Calculated properties

crystal	case	functional	remark	energy of the pre-reaction complex relative to the gas-phase molecule and the bare glass [eV]
borophosphosilicate glass (Si28B6P4O75, B:P:Si = 3:2:14)	reaction P=O + NH3 → P(NH2)-OH of one molecule with one P=O bond, at one 1.46 Å bond picked for a low product, with the attacked P bonded to 4 O, and the double bond's O to 1 P	rev-vdW-DF2 on r2SCAN+rVV10 geometries	not checked against measurements; the glass is a bond-switching model; other bonds change too	-1.36